Na3Tl3CaBr8 [R-3m] | r2SCAN+rVV10 | ab-plane effective electron mass 0.63 m0 | electron effective mass me* along the c direction 0.49 m0
C4H10N8O6Sr [P-1] | r2SCAN+rVV10 | effective electron mass at 2° to the a direction 5.8 m0 | electron effective mass at 18° from the normal to the ac plane 36 m0
C9H10N2O [P-1] | r2SCAN+rVV10 | electron effective mass at 18° from the normal to the ac plane 4.3 m0 | electron effective mass at 4° from the c axis 5.1 m0 | electron effective mass at 9° from the normal to the bc plane 24 m0
tetragonal CsLiMgPo2 [I-4m2] | r2SCAN+rVV10 | ab-plane effective electron mass 0.17 m0 | electron effective mass me* along the c direction 0.18 m0
C8H18N4O6 [P21/c] | r2SCAN+rVV10 | electron m* (∥ a) 1.8 m0
monoclinic MgMnP4O12 [C2/c] | r2SCAN+U | [101]-direction electron mass 0.50 m0 | effective mass of electrons along the crystallographic b axis 0.53 m0 | me* at 10° from [10−1] 0.57 m0
monoclinic Y2CoTiO6 [P2_1/c] | r2SCAN+U | effective mass of electrons along the crystallographic b axis 1.9 m0 | electron effective mass at 26° from the normal to the bc plane 3.7 m0 | me* at 6° from [10−1] 11 m0
CdBeTe2 [Pna21] | r2SCAN+rVV10 | effective mass of electrons along the crystallographic b axis 0.19 m0 | electron effective mass me* along the c direction 0.78 m0 | electron m* (∥ a) 1.3 m0
K3DyY2O6 [C2/m] | r2SCAN | electron effective mass me* at 2° from the (001) normal 0.68 m0 | electron effective mass perpendicular to that direction 0.69 m0
orthorhombic Ba2PrInSe5 [Cmc2_1] | r2SCAN+rVV10 | electron m* (∥ a) 0.17 m0 | electron effective mass me* along the c direction 0.28 m0 | effective mass of electrons along the crystallographic b axis 0.50 m0
wurtzite BeS | r2SCAN | ab-plane effective electron mass 0.52 m0 | electron effective mass me* along the c direction 0.30 m0
CaNi2(P2O7)2 [P1] | r2SCAN+U | me* at 5° from [11−1] 12 m0